PET-OMat-S (machine-learned potential) predicts that Ag₅NiSn₂ (#59) (remark: without LO-TO splitting) has a top optical phonon of 156 cm⁻¹.
PET-OMat-S (machine-learned potential) gives NbAl5 (P6322) (remark: without LO-TO splitting) a top optical phonon of 346 cm⁻¹.
SevenNet-l3i5 (machine-learned potential) predicts that CMoNRu (#186) (remark: without LO-TO splitting) has a top optical phonon of 623 cm⁻¹.
MACE-MPA-0 (machine-learned potential) predicts that O₈Si₂SnTi (#65) (remark: without LO-TO splitting) has a top optical phonon of 850 cm⁻¹.
SevenNet-l3i5 (machine-learned potential) gives LuO₃Sc (#156) (remark: without LO-TO splitting) a top optical phonon of 528 cm⁻¹.
PBEsol gives Al₂LuO₆Sc (#164) (remark: without LO-TO splitting) a top optical phonon of 802 cm⁻¹.
PBE+D3(BJ) gives Hf₃S₄Se₂ (#164) (remark: without LO-TO splitting) a top optical phonon of 324 cm⁻¹.
PET-MAD-S 1.6 (machine-learned potential) gives S₅Se₂TeZr₄ (#8) (remark: without LO-TO splitting) a top optical phonon of 317 cm⁻¹.